Q: What does LAK on r²SCAN geometries give for a Zn atom (neighbours O at 1.91, 1.96, 1.99 and 2.03 Å; nearest metal Zn at 2.94 Å; 4.34 Å from the defect) at an O vacancy (charge +1; the missing O was bonded to 1 Ga and 3 Zn; nearest metals Ga at 2.0 Å, Zn at 2.2 Å, Zn at 2.3 Å, Zn at 2.7 Å and Zn at 3.3 Å) in amorphous Ga-Zn-O with Ga:Zn = 1:2 (remark: not checked against measurements; a learned potential made the glass; the isotropic part lacks core polarization; this form is never the stable one in HSE06)?
A: The isotropic HFCC of ⁶⁷Zn is 10.1 MHz, the principal ⁶⁷Zn hyperfine coupling constant of smallest magnitude is 9.2 MHz, the intermediate-magnitude ⁶⁷Zn A-tensor principal component is 9.8 MHz and the largest-magnitude principal component of the zinc-67 hyperfine interaction is 11.4 MHz.

Task: estimate the RPBE on rescaled rev-vdW-DF2 geometries result for Mo in place of one Si atom in the top plane of the Si-terminated tetragonal MoSi2(112) surface (remark: the same calculation in rev-vdW-DF2 missed its lab check on pure metals).
Answer: energy to replace one silicon atom with molybdenum using the elemental solids as reservoirs 1.96 eV and solute segregation energy (zero at the corresponding site 4.4 Å deep, negative where this site is more stable) -0.23 eV

Task: estimate the HSE06 result for the vacancy–vacancy complex (V_O–V_Zr) in monoclinic zirconia (space group #14) (charge -3, spin 1/2, on the O site with 3 Zr at a mean 2.09 Å, about C1 symmetry, nucleus: O with 4 Zr at 2.16 to 2.28 Å, 2.25 Å from the atom with the most spin) (remark: the sign means little, as η is near 1).
Answer: ¹⁷O CQ -0.64 MHz and asymmetry parameter of the electric-field-gradient (EFG) tensor 0.99

Task: estimate the HSE06 result for an Al monovacancy (V_Al) in alpha-alumina (charge +1, spin 1, about C1 symmetry, nucleus: O with 3 Al at 1.87 to 1.93 Å, with the most spin, mean of 2 alike) (remark: the state is in doubt).
Answer: oxygen-17 hyperfine interaction tensor eigenvalue closest to zero 35.7 MHz, principal component of A(¹⁷O) with the second-largest magnitude 35.9 MHz, ¹⁷O HFC principal value Aii (greatest in magnitude) -148 MHz and core-polarization contribution to the ¹⁷O isotropic hyperfine coupling constant 51.3 MHz